DFT results

r2SCAN run on barium metaniobate (space group Pbam, orthorhombic), (110) surface finished: surface energy σ = 0.9 J/m^2
r2SCAN run on ThB2C (space group R-3m), (11-23) surface finished: surface energy σ = 1.8 J/m^2
r2SCAN run on Al2C2HfNb3 (space group P3m1, trigonal), (10-10) surface finished: surface energy σ = 2.1 J/m^2
r2SCAN run on eta-Al2NNiTi3, (311) surface, nonmagnetic calculation finished: surface energy σ = 2.4 J/m^2
r2SCAN+rVV10 run on SbSe2 (space group C2/m, monoclinic), (010) surface finished: surface energy σ = 0.3 J/m^2
r2SCAN run on NbPd6In (space group P4/mmm), (112) surface finished: surface energy σ = 1.6 J/m^2
r2SCAN run on As2SSr4 (space group I-42d, tetragonal), (100) surface finished: surface energy σ = 0.6 J/m^2
r2SCAN+rVV10 run on NaSe4Sn3 (space group I4/mmm, tetragonal), (001) surface finished: surface energy σ = 0.3 J/m^2
r2SCAN run on Cu2Si2Tm (space group I4/mmm, tetragonal), (101) surface finished: surface energy σ = 1.7 J/m^2
r2SCAN run on Ba8Ga8O19 (space group C2/m, monoclinic), (11-1) surface (remark: perhaps lowered by a distortion) finished: surface energy σ = 0.8 J/m^2
r2SCAN run on MnScSi (space group P-62m, hexagonal), (20-21) surface finished: surface energy σ = 1.7 J/m^2
r2SCAN run on Lu2MnCo2 (space group Immm), (011) surface finished: surface energy σ = 1.6 J/m^2